r2SCAN run on tetragonal Y₂TaPd₉ in P4/mmm, Pd 3d, reference: palladium, in space group 225 finished: XPS binding energy referenced to E_F = 336.36 eV, XPS binding energy shift = 1.28 eV, initial-state core-level shift = 0.56 eV, relaxation contribution to the binding energy shift = 0.72 eV
r2SCAN run on half-Heusler VCoGe finished: elastic constant C11 = 322 GPa, elastic constant C12 = 131 GPa, elastic constant C44 = 103 GPa